Computed values

DFT (r2SCAN) predicts that the Sr 3d core level of Sr4V3O10 [Immm] (reference: strontium, in space group 225) has a Fermi-level-referenced binding energy (BE) of 132.83 eV, a binding energy shift ΔE_B of -1.37 eV, an initial-state component of the XPS chemical shift of -2.50 eV and a final-state contribution to the core-level shift of 1.13 eV.

hybrid DFT (HSE06) predicts that the Al 2p3/2 core level of Al [Fm-3m] has a Fermi-level-referenced binding energy (BE) of 72.85 eV.

DFT (r2SCAN) gives the C 1s core level of neptunium sesquicarbide (Np2C3) [I-43d] (reference: graphite, in space group 194) a Fermi-level-referenced binding energy (BE) of 282.49 eV, a binding energy shift ΔE_B of -1.91 eV, an initial-state component of the XPS chemical shift of -0.62 eV and a final-state contribution to the core-level shift of -1.29 eV.

DFT (r2SCAN) gives the Al 2p core level of Y3Al [Pm-3m] (reference: aluminium, in space group 225) a Fermi-level-referenced binding energy (BE) of 71.83 eV, a binding energy shift ΔE_B of -0.87 eV, an initial-state component of the XPS chemical shift of -0.87 eV and a final-state contribution to the core-level shift of 0.00 eV.

DFT (r2SCAN) gives the Al 2p core level of MoAl5 [P6322] (reference: aluminium, in space group 225) a Fermi-level-referenced binding energy (BE) of 72.51 eV, a binding energy shift ΔE_B of -0.19 eV, an initial-state component of the XPS chemical shift of -0.43 eV and a final-state contribution to the core-level shift of 0.25 eV.

DFT (r2SCAN) gives the Ru 3d core level of Ru2B3 [P63/mmc] (reference: ruthenium, in space group 194) a Fermi-level-referenced binding energy (BE) of 280.62 eV, a binding energy shift ΔE_B of 0.62 eV, an initial-state component of the XPS chemical shift of 0.33 eV and a final-state contribution to the core-level shift of 0.28 eV.

hybrid DFT (HSE06) predicts that the Ge 3d5/2 core level of CrB-type YGe [Cmcm] has a Fermi-level-referenced binding energy (BE) of 28.45 eV.

DFT (r2SCAN) predicts that the Ni 2p core level of nickel monosilicide (NiSi) [Pmmn] (reference: NiAl, in space group 221) has a Fermi-level-referenced binding energy (BE) of 853.60 eV, a binding energy shift ΔE_B of 0.80 eV, an initial-state component of the XPS chemical shift of 0.75 eV and a final-state contribution to the core-level shift of 0.05 eV.

hybrid DFT (HSE06) gives the Ge 3d5/2 core level of NbGe2 [P6222] a Fermi-level-referenced binding energy (BE) of 28.88 eV.

DFT (r2SCAN) gives the Au 4f core level of TiAu4 [I4/m] (reference: gold, in space group 225) a Fermi-level-referenced binding energy (BE) of 84.68 eV, a binding energy shift ΔE_B of 0.68 eV, an initial-state component of the XPS chemical shift of 0.71 eV and a final-state contribution to the core-level shift of -0.03 eV.

DFT (r2SCAN) predicts that the Ti 2p core level of C15 TiCo2 [Fd-3m] (reference: titanium, in space group 194) has a Fermi-level-referenced binding energy (BE) of 454.22 eV, a binding energy shift ΔE_B of 0.42 eV, an initial-state component of the XPS chemical shift of 0.47 eV and a final-state contribution to the core-level shift of -0.04 eV.

DFT (r2SCAN) gives the Al 2p core level of La6Au2Al [Immm] (reference: aluminium, in space group 225) a Fermi-level-referenced binding energy (BE) of 71.76 eV, a binding energy shift ΔE_B of -0.94 eV, an initial-state component of the XPS chemical shift of -0.78 eV and a final-state contribution to the core-level shift of -0.16 eV.

DFT (r2SCAN) predicts that the Ti 2p core level of Ti3Cu4 [I4/mmm] (reference: titanium, in space group 194) has a Fermi-level-referenced binding energy (BE) of 453.92 eV, a binding energy shift ΔE_B of 0.12 eV, an initial-state component of the XPS chemical shift of 0.06 eV and a final-state contribution to the core-level shift of 0.06 eV.

DFT (r2SCAN) predicts that the Nb 3d core level of 3R-niobium diselenide (reference: niobium, in space group 229) has a Fermi-level-referenced binding energy (BE) of 203.38 eV, a binding energy shift ΔE_B of 1.08 eV, an initial-state component of the XPS chemical shift of 1.36 eV and a final-state contribution to the core-level shift of -0.29 eV.

hybrid DFT (HSE06) predicts that the Te 3d5/2 core level of NiAs-type scandium monotelluride [P63/mmc] has a Fermi-level-referenced binding energy (BE) of 570.88 eV.

DFT (r2SCAN) gives the C 1s core level of Y2B3C2 [Cmmm] (reference: graphite, in space group 194) a Fermi-level-referenced binding energy (BE) of 282.19 eV, a binding energy shift ΔE_B of -2.21 eV, an initial-state component of the XPS chemical shift of -1.24 eV and a final-state contribution to the core-level shift of -0.97 eV.

hybrid DFT (HSE06) gives the B 1s core level of CrB-type tantalum monoboride a Fermi-level-referenced binding energy (BE) of 188.22 eV.

DFT (r2SCAN) gives the Al 2p core level of SrAl2Ge2 [P-3m1] (reference: aluminium, in space group 225) a Fermi-level-referenced binding energy (BE) of 73.23 eV, a binding energy shift ΔE_B of 0.53 eV, an initial-state component of the XPS chemical shift of 0.34 eV and a final-state contribution to the core-level shift of 0.20 eV.

r2SCAN+U gives the Nb 3d5/2 core level of Sr4Nb3VO12 [Im-3m] a Fermi-level-referenced binding energy (BE) of 205.24 eV.

DFT (r2SCAN) predicts that the Zr 3d core level of CrB-type zirconium monosilicide (reference: zirconium, in space group 194) has a Fermi-level-referenced binding energy (BE) of 179.00 eV, a binding energy shift ΔE_B of 0.20 eV, an initial-state component of the XPS chemical shift of 0.03 eV and a final-state contribution to the core-level shift of 0.17 eV.

hybrid DFT (HSE06) predicts that the C 1s core level of Ti4C3N [Pm-3m] has a Fermi-level-referenced binding energy (BE) of 281.57 eV.

DFT (r2SCAN) gives the W 4f core level of TiW [Fd-3m] (reference: tungsten, in space group 229) a Fermi-level-referenced binding energy (BE) of 30.46 eV, a binding energy shift ΔE_B of -0.94 eV, an initial-state component of the XPS chemical shift of -0.82 eV and a final-state contribution to the core-level shift of -0.12 eV.

DFT (r2SCAN) gives the Pt 4f core level of fct iron platinum (reference: platinum, in space group 225) a Fermi-level-referenced binding energy (BE) of 71.75 eV, a binding energy shift ΔE_B of 0.68 eV, an initial-state component of the XPS chemical shift of 0.17 eV and a final-state contribution to the core-level shift of 0.51 eV.

hybrid DFT (HSE06) predicts that the Sr 3d5/2 core level of inverse perovskite Sr3SnO (remark: The crystal has few states at the Fermi level, so the lifted electron may raise that level in the supercell, and the energy with it. In r2SCAN such crystals' lines lay up to 0.8 eV above those with the electron taken out) has a Fermi-level-referenced binding energy (BE) of 132.88 eV.

DFT (r2SCAN) predicts that the Pt 4f core level of TaPt3 [Pmmn] (reference: platinum, in space group 225) has a Fermi-level-referenced binding energy (BE) of 71.77 eV, a binding energy shift ΔE_B of 0.70 eV, an initial-state component of the XPS chemical shift of 0.26 eV and a final-state contribution to the core-level shift of 0.44 eV.

DFT (r2SCAN) predicts that the C 1s core level of Hf5Ga2C3 [R-3m] (reference: graphite, in space group 194) has a Fermi-level-referenced binding energy (BE) of 281.87 eV, a binding energy shift ΔE_B of -2.53 eV, an initial-state component of the XPS chemical shift of -1.43 eV and a final-state contribution to the core-level shift of -1.10 eV.

DFT (r2SCAN) gives the Ta 4f core level of ditantalum nitride (Ta2N) [P-31m] (reference: tantalum, in space group 229) a Fermi-level-referenced binding energy (BE) of 23.18 eV, a binding energy shift ΔE_B of 1.58 eV, an initial-state component of the XPS chemical shift of 1.45 eV and a final-state contribution to the core-level shift of 0.13 eV.

DFT (r2SCAN) gives the B 1s core level of hexagonal tantalum diboride (reference: ZrB2, in space group 191) a Fermi-level-referenced binding energy (BE) of 189.02 eV, a binding energy shift ΔE_B of 1.12 eV, an initial-state component of the XPS chemical shift of 1.23 eV and a final-state contribution to the core-level shift of -0.11 eV.

DFT (r2SCAN) predicts that the Rh 3d core level of B19 MoRh (reference: rhodium, in space group 225) has a Fermi-level-referenced binding energy (BE) of 307.28 eV, a binding energy shift ΔE_B of 0.08 eV, an initial-state component of the XPS chemical shift of -0.15 eV and a final-state contribution to the core-level shift of 0.23 eV.

DFT (r2SCAN) gives the Co 2p core level of Mo2CoB2 [Immm] (reference: CoTe2, in space group 164) a Fermi-level-referenced binding energy (BE) of 778.42 eV, a binding energy shift ΔE_B of 0.36 eV, an initial-state component of the XPS chemical shift of 0.58 eV and a final-state contribution to the core-level shift of -0.22 eV.

DFT (r2SCAN) gives the S 2p core level of stannite-type Cu2HgSnS4 (reference: 2H-TaS2, in space group 194) a Fermi-level-referenced binding energy (BE) of 161.93 eV, a binding energy shift ΔE_B of 1.12 eV, an initial-state component of the XPS chemical shift of 1.13 eV and a final-state contribution to the core-level shift of -0.01 eV.

DFT (r2SCAN) gives the Pd 3d core level of tetrapalladium sulfide (Pd4S) [P-421c] (reference: palladium, in space group 225) a Fermi-level-referenced binding energy (BE) of 335.58 eV, a binding energy shift ΔE_B of 0.50 eV, an initial-state component of the XPS chemical shift of 0.01 eV and a final-state contribution to the core-level shift of 0.49 eV.